Calculated properties

Crystal & Space group & Method & Result \\
\hline
intermetallic Rh4PdAl5 & P4/mmm & DFT-r2SCAN & mean atomic volume 13 Å³ per atom \\
Bi2FePdO6 (bismuth iron palladium oxide) & P21/c & r²SCAN+U & electron effective mass 1.30 mₑ \\